DFT results

At the r2SCAN level, ScZrTaB<sub>6</sub> in R3m shows a computed electronic band gap of 0.00 eV.